Q: What does r²SCAN with semicore states give for a Ga atom (bonded to 4 O at 1.84 to 1.90 Å) in a-InGaZnO₄ (cooling rate 3 K/ps) (pristine structure from quench run 5) (remark: such values missed their lab check; a learned potential made the glass)?
A: The ⁷¹Ga quadrupolar coupling constant C_Q is 19.4 MHz.

Q: What does HSE06 give for interstitial F (Fᵢ) in monoclinic HfO₂ (spin magnetic moments of 2 and 1 μB in charge states +1 and 0, respectively, metastable in charge state 0) (remark: the same atoms are lower as another defect; such values missed their lab check)?
A: The ħω_eff, charge state q = +1, along the +1/0 configuration coordinate is 27 meV, the relaxation energy in charge state 0, from the equilibrium geometry of charge state +1 is 1.53 eV, the dimensionless Huang–Rhys coupling constant S for the defect relaxing in charge state 0 from its charge +1 geometry is 46, the ħω_eff, charge state q = 0, along the +1/0 configuration coordinate is 29 meV and the emission FWHM at 0 K for electron capture in charge state +1 is 0.53 eV.

Task: estimate the transition-state theory on rev-vdW-DF2//r²SCAN+rVV10 result for the reaction Ge2H6 → GeH2(GeH3)* + H* on clean Si(100)-p(2×2) with buckled dimers (10 Pa gas pressure, 1.18 nm² cell) (remark: this method missed its lab check on sticking probabilities; a lower path may exist; with estimated vibrations).
Answer: Arrhenius activation energy referenced to the adsorbed state at 250 °C 0.27 eV, log10(k/s⁻¹) from the adsorbed state at 250 °C 11.4, lg(k_rev/s⁻¹), T = 250 °C -4.6 and log10 of the reactive sticking coefficient at 250 °C 0.0

Task: estimate the r2SCAN result for Zn-V co-doped wurtzite AlN with 8.33% Zn and 4.17% V on the cation sites (zero pressure, one Al₄₂Zn₄V₂N₄₈ SQS).
Answer: stiffened longitudinal acoustic velocity along c 10.34 km s⁻¹